Calculated properties

According to DFT-r2SCAN, LaYIrZn (space group No. 216) has a position of the reflectivity dip of 580 nm and a dip reflectivity R_dip of 37 %.

According to DFT-r2SCAN, MnIrPtGa (space group No. 119) has a position of the reflectivity dip of 740 nm and a dip reflectivity R_dip of 53 %.

According to DFT-r2SCAN, Sc8GeP3Te4 (space group R-3m) has a position of the reflectivity dip of 460 nm and a dip reflectivity R_dip of 33 %.

According to DFT-r2SCAN, Ca8Au3As2 (space group No. 65) has a position of the reflectivity dip of 480 nm and a dip reflectivity R_dip of 24 %.

At the DFT-r2SCAN level, Mg2NiSi2 (space group No. 12) shows a position of the reflectivity dip of 580 nm and a dip reflectivity R_dip of 43 %.

At the DFT-r2SCAN level, HfTiGa2 (space group P4/mmm) shows a position of the reflectivity dip of 480 nm and a dip reflectivity R_dip of 45 %.

According to DFT-r2SCAN, La4Mg3Ni2 (space group No. 10) has a position of the reflectivity dip of 400 nm and a dip reflectivity R_dip of 47 %.

According to DFT-r2SCAN, SrIrGe2Si (space group No. 107) has a position of the reflectivity dip of 460 nm and a dip reflectivity R_dip of 41 %.

According to DFT-r2SCAN, Rh2PdSn4 (space group No. 166) has a position of the reflectivity dip of 560 nm and a dip reflectivity R_dip of 48 %.

At the DFT-r2SCAN level, BaAlGe (space group No. 187) shows a position of the reflectivity dip of 460 nm and a dip reflectivity R_dip of 32 %.

According to DFT-r2SCAN, Ti4Rh5Ga (space group No. 123) has a position of the reflectivity dip of 650 nm and a dip reflectivity R_dip of 41 %.

At the r2SCAN+rVV10 level, La6ScSe8 (space group No. 225) shows a position of the reflectivity dip of 660 nm and a dip reflectivity R_dip of 11 %.

At the DFT-r2SCAN level, MgNiZn (space group No. 74) shows a position of the reflectivity dip of 510 nm and a dip reflectivity R_dip of 48 %.

According to DFT-r2SCAN, SrIrZn2 (space group Cmcm) has a position of the reflectivity dip of 410 nm and a dip reflectivity R_dip of 50 %.

At the r2SCAN+rVV10 level, CaLa2P2 (space group P4/mbm) shows a position of the reflectivity dip of 570 nm and a dip reflectivity R_dip of 32 %.

At the DFT-r2SCAN level, BaMgRu2Ge2 (space group P4mm) shows a position of the reflectivity dip of 400 nm and a dip reflectivity R_dip of 33 %.